Computed values

Crystal	Space group	Theory	Result
orthorhombic barium strontium germanide (Ba2SrGe6)	Immm	r2SCAN	elastic constant C44 24.1 GPa; elastic constant C55 7.8 GPa; elastic constant C66 17.3 GPa
La2Pt4SnSi3	P-4m2	r2SCAN	lanthanum 5d occupation number per atom 2.2; EF-referenced center of mass of the occupied La 5d partial DOS -2.92 eV; lanthanum 4f occupation number per atom 0.2; EF-referenced center of mass of the occupied La 4f partial DOS -2.36 eV; platinum 5d occupation number per atom 8.9; EF-referenced center of mass of the occupied Pt 5d partial DOS -4.08 eV
monoclinic C8H16Cl2O2Pt	C2/c	HSE06	calculated band gap 4.34 eV
Li3CePa2Se6	C2/m	r2SCAN	Li–Se nearest-neighbor distance 2.78 Å; Pa–Se nearest-neighbor distance 2.91 Å; Ce–Se nearest-neighbor distance 2.99 Å
Y2SiBr2	P-3m1	r2SCAN+rVV10	Br quadrupolar coupling magnitude 14.1 MHz; max. NQR freq. (Br) 7.07 MHz
tetragonal ScPd6Bi intermetallic	P4/mmm	r2SCAN	Bi quadrupolar coupling magnitude 78.3 MHz; max. NQR freq. (Bi) 13.0 MHz
orthorhombic CsEu(BH4)3	P21212	r2SCAN shifted to the HSE06 gap	na(589 nm) 1.66; refractive index at 589 nm for light polarized along b 1.67; real part of the refractive index for E ∥ c at 589 nm 1.66
orthorhombic scandium gold selenide (Sc2AuSe)	Cmcm	r2SCAN	resistivity–mean free path product along the worst axis 100 ×10⁻¹⁶ Ω m²